Simulation summary

crystal	space group	system	functional	remark	surface formation energy [J m-2]
In2SbSeS	P-3m1	(0001) surface	r²SCAN+rVV10	-	0.13
(001)-oriented Cs2Ti5O10 surface	Cmcm	-	r2SCAN	-	0.30
(011)-oriented TaNb3Pt4In3Ga surface	I222	-	r²SCAN+rVV10	-	2.18
Sc7AlO12	R-3	(0001) surface	r2SCAN	-	1.52
Ba2GaNbO6	P-3m1	(10-12) surface	r2SCAN	-	1.13
(010)-oriented Li3Ta8Ir8Al3Sn5 surface	Pmm2	-	r2SCAN	-	2.49
LiSi2P3	Cmc21	(110) surface	r2SCAN	-	0.67
(01-12)-oriented Sc2TeS surface	R3m	-	r²SCAN+rVV10	-	1.02
(0001)-oriented ScAl3O6 surface	R3	-	r2SCAN	-	1.74
(0001)-oriented Ti3Mo2SiC4 surface	P63/mmc	-	r2SCAN	-	1.91
(20-21)-oriented BiTe2 surface	P-3m1	-	r²SCAN+rVV10	perhaps lowered by a distortion	0.27
(001)-oriented Mg3Cd3Te2Se4 surface	P-4m2	-	r²SCAN+rVV10	-	0.56